Simulation summary

r2SCAN predicts that Ir$_5$InGa$_4$ (P4/mmm, no. 123) has a free-carrier plasma energy without interband screening of 4.99 eV, a smallest principal value of unscreened ħω_p of 4.82 eV, a ħω of the lowest plasmon of 19.83 eV, an opaque-surface solar absorptance α$_{sol}$ of 45 %, a fraction of daylight transmitted by a 10-nm-thick film of 31 % and a spectral extent of optical hyperbolicity of 0.00 eV.

HSE06 gives PdPt$_2$Bi$_2$ (R-3m, no. 166) a calculated band gap with SOC of 0.00 eV.

r2SCAN predicts that SrCa$_2$In$_2$Ge (Cmcm, no. 63) has an EFG V$_{zz}$ (Ge) of -5.82 ×10²¹ V/m², an asymmetry parameter η of the Ge EFG tensor of 0.83, a Ge NQCC (absolute value) of 27.6 MHz and a frequency of the uppermost Ge NQR line of 4.33 MHz.

r2SCAN+rVV10 predicts that C$_9$H$_7$BN$_{10}$ (P-1, no. 2) has an average Bader volume per C atom of 10.4 Å3, an average Bader volume per H atom of 6.0 Å3, an average Bader volume per B atom of 1.5 Å3 and an average Bader volume per N atom of 14.3 Å3.

r2SCAN+rVV10 gives C$_{17}$H$_{18}$O (P-1, no. 2) a number of 2p electrons per carbon atom in filled states of 2.9, a mean energy of the filled carbon 2p states measured from the valence band edge of -4.44 eV, a number of 1s electrons per hydrogen atom in filled states of 0.7, a mean energy of the filled hydrogen 1s states measured from the valence band edge of -5.10 eV, a number of 2p electrons per oxygen atom in filled states of 4.6 and a mean energy of the filled oxygen 2p states measured from the valence band edge of -3.51 eV.

r2SCAN predicts that Hf$_2$RhCu (P4/mmm, no. 123) has an interband imaginary permittivity ε″ at 0.5 eV of 46, an interband imaginary permittivity ε″ at 0.75 eV of 26, an interband imaginary permittivity ε″ at 1 eV of 27, an interband imaginary permittivity ε″ at 1.25 eV of 23, an interband imaginary permittivity ε″ at 1.5 eV of 24 and an interband imaginary permittivity ε″ at 2 eV of 13.

r2SCAN+rVV10 gives K$_4$Np$_3$PuS$_8$ (R-3m, no. 166) a Bader partial charge averaged over K sites of 0.80 e, a Bader partial charge averaged over Np sites of 1.88 e, a Bader partial charge averaged over Pu sites of 1.80 e and a Bader partial charge averaged over S sites of -1.33 e.

r2SCAN+rVV10 predicts that MgRu2O8 (P1) has a rate of change of the band gap with pressure of -18.9 meV/GPa, a calculated change in band gap per unit volumetric strain of 0.23 eV, a calculated slope of the minimum direct gap vs. ln(V/V$_0$) of -0.57 eV, a volume scaling exponent of the magnetic moment of -0.01 and an incompressibility K of 12.2 GPa.